DFT results

| Compound | Symmetry | System | measured | Method | Result |
|---|---|---|---|---|---|
| lead scandium bismuth oxide (Pb2ScBiO6) | Fm-3m, #225 | - | - | HSE06 hybrid DFT | density 9.008 g/cm³; mean distance to the nearest neighbour 2.232 Å; lattice constant a 8.260 Å; mean distance from the Pb site to its 12 nearest neighbours 2.920 Å |
| intermetallic SrCaPt6Al4 | P6/mmm, #191 | - | - | r2SCAN meta-GGA | density 10.85 g/cm³; mean distance to the nearest neighbour 2.656 Å; lattice constant a 5.648 Å; lattice constant c 7.789 Å; mean distance from the Al site to its 6 nearest neighbours 2.540 Å |
| NaSnF2I | P21/m | - | - | HSE06 hybrid DFT | density 4.293 g/cm³; mean distance to the nearest neighbour 2.450 Å; lattice constant a 7.219 Å; lattice constant b 4.148 Å; lattice constant c 8.120 Å; β of the conventional cell 102.7 ° |
| Sn6NO | R-3, #148 | - | - | DFT (PBEsol) | density 7.293 g/cm³; mean distance to the nearest neighbour 2.426 Å; lattice constant a 5.801 Å; lattice constant c 17.40 Å; mean distance from the Sn site to its 2 nearest neighbours 2.446 Å |
| Ru12Al2Ge | I4/m | - | - | r2SCAN meta-GGA | density 10.82 g/cm³; mean distance to the nearest neighbour 2.643 Å; lattice constant a 6.016 Å; lattice constant c 11.36 Å; mean distance from the Ge site to its 12 nearest neighbours 2.701 Å |
| intermetallic MoCo2CuAl4 | R-3m, #166 | - | - | r2SCAN meta-GGA | density 6.292 g/cm³; mean distance to the nearest neighbour 2.498 Å; lattice constant a 4.153 Å; lattice constant c 20.43 Å; mean distance from the Mo site to its 8 nearest neighbours 2.571 Å |
| In6N3As2Sb | Cm | - | - | r2SCAN meta-GGA | density 6.270 g/cm³; mean distance to the nearest neighbour 2.303 Å; lattice constant a 13.20 Å; lattice constant b 3.910 Å; lattice constant c 11.33 Å; β of the conventional cell 114.8 ° |
| PbSnO3 | R-3 | - | PbSnO3 (phase not stated): density 8.1 g/cm³ | DFT (PBEsol) | density 7.536 g/cm³; mean distance to the nearest neighbour 2.118 Å; lattice constant a 5.479 Å |
| gold gallium fluoride (AuGaF5) | P4/n, #85 | - | - | r²SCAN+D3(BJ) | density 6.033 g/cm³; mean distance to the nearest neighbour 1.855 Å; lattice constant a 6.984 Å; lattice constant c 4.082 Å; mean distance from the Ga site to its 4 nearest neighbours 1.783 Å |
| V2SiGe | Pmc2_1, #26 | - | - | DFT (PBEsol) | density 6.185 g/cm³; mean distance to the nearest neighbour 2.443 Å; lattice constant a 3.851 Å; lattice constant b 4.774 Å; lattice constant c 5.918 Å; mean distance from the V site to its 7 nearest neighbours 2.532 Å |
| intermetallic Mo2CuAl2Ga | I4/mmm, #139 | - | - | DFT (PBEsol) | density 7.160 g/cm³; mean distance to the nearest neighbour 2.624 Å; lattice constant a 4.656 Å; lattice constant c 16.23 Å; mean distance from the Mo site to its 14 nearest neighbours 2.859 Å |
| Ba2CoPO6 | Fm-3m, #225 | AFM, alternating (001) planes | - | DFT (PBEsol) | density 6.437 g/cm³; mean distance to the nearest neighbour 1.939 Å |
| TiSn3SSe7 | P3m1 | - | - | r²SCAN+D3(BJ) | density 5.507 g/cm³; mean distance to the nearest neighbour 2.649 Å; lattice constant a 3.743 Å; mean distance from the Ti site to its 6 nearest neighbours 2.594 Å |
| Pb2Zn3S2Se3 | Imm2, #44 | - | - | DFT (PBEsol) | density 5.803 g/cm³; mean distance to the nearest neighbour 2.535 Å; lattice constant a 4.016 Å; lattice constant b 4.066 Å; lattice constant c 31.95 Å; mean distance from the Pb site to its 4 nearest neighbours 2.871 Å |
| Ag2ZnAsSeS3 | Cm, #8 | Cm-type order, 67% pairs of dissimilar atoms | - | r2SCAN meta-GGA | density 4.815 g/cm³; mean distance to the nearest neighbour 2.400 Å |
| intermetallic RuCu8 | I4/mmm, #139 | - | - | r2SCAN meta-GGA | density 9.530 g/cm³; mean distance to the nearest neighbour 2.522 Å; lattice constant a 7.653 Å; lattice constant c 3.626 Å; mean distance from the Ru site to its 12 nearest neighbours 2.575 Å |